CaGeOSe2 (P212121, no. 19), As on the Se site; the study of a defect (r²SCAN+rVV10, against HSE06's band edges, with one trapped carrier's self-interaction removed); mid-gap defect formation energy in the most favourable chemical-potential limit 1.63 eV
In2Ga7AlAs10 (P1), interstitial H; the study of a defect (r²SCAN+rVV10, against HSE06's band edges); mid-gap defect formation energy in the most favourable chemical-potential limit 1.96 eV
PaOI3 (Cmcm, no. 63), Zr on the Pa site; the study of a defect (r²SCAN+rVV10, against HSE06's band edges, with one trapped carrier's self-interaction removed); mid-gap defect formation energy in the most favourable chemical-potential limit 0.74 eV
copper mercury iodide Cu3Hg2I7 (C2221, no. 20), H at an interstitial site; the study of a defect (r²SCAN+rVV10, against HSE06's band edges); mid-gap defect formation energy in the most favourable chemical-potential limit 1.87 eV
Zn2SnSiN4 (Pc, no. 7), Li on the Zn site; the study of a defect (r²SCAN, against HSE06's band edges, with one trapped carrier's self-interaction removed); mid-gap defect formation energy in the most favourable chemical-potential limit 1.22 eV
ZnBe3Te4 (P-4m2), interstitial H; the study of a defect (r²SCAN, against HSE06's band edges); mid-gap defect formation energy in the most favourable chemical-potential limit 1.71 eV
InAlSb2 (Pna21), interstitial H; the study of a defect (r²SCAN+rVV10, against HSE06's band edges); mid-gap defect formation energy in the most favourable chemical-potential limit 1.65 eV
zinc beryllium telluride ZnBeTe2 (Pmc21, no. 26), H at an interstitial site; the study of a defect (r²SCAN, against HSE06's band edges); mid-gap defect formation energy in the most favourable chemical-potential limit 1.45 eV